rearranged form of bare β-Si3N4(0001), one impact of a neutral 50 eV Ar atom, incident at 75° from the normal, on a line that passes 1.55 Å from N 0.5 Å below the top and 1.64 Å from Si 0.9 Å below the top, slab at 0 K, depths below the host's highest atom, negative above it by r2SCAN molecular dynamics (remark: one trajectory, not a mean) -> slab kinetic energy at 168.1 fs 3.61 eV
amorphous SiO2 with fluorine, reconstructed, one impact of a neutral 5 eV Cl atom, incident along the normal, on a line that passes 0.56 Å from F 1.4 Å below the top and 0.92 Å from Si 2.3 Å below the top, slab at 0 K, depths below the host's highest atom, negative above it by r2SCAN molecular dynamics (remark: the total energy wasn't well conserved; one trajectory, not a mean; a learned potential made the glass) -> slab kinetic energy at 124.2 fs 1.45 eV, slab kinetic energy at 166.2 fs 1.54 eV, slab kinetic energy at 250.2 fs 1.50 eV, slab kinetic energy at 280.2 fs 1.56 eV, slab kinetic energy at 304.2 fs 1.47 eV, slab kinetic energy at 352.2 fs 1.28 eV